Calculated properties

At the RPA@r2SCAN level, B13P2 (#166) shows a formation enthalpy of 0.07 eV/atom. When it is measured, the formation enthalpy is -167 kJ/mol (298 K).
According to LDA, InGa4P3Sb2 (Imm2) (remark: doubtful: it includes the strain energy of another functional's geometry) has a formation enthalpy of -0.18 eV/atom.
At the SevenNet-l3i5 (machine-learned potential) level, PtRuGe2Si2 (#166) shows a C11 of 143.9 GPa, a C12 of 148.7 GPa, a C13 of 128.6 GPa, a C33 of 153.2 GPa and a C44 of 4.04 GPa.
At the PBEsol level, Ba2SrCdTe4 (Imma) (Imma order with 62% unlike pairs) shows an effective mass of electrons of 0.14 mₑ.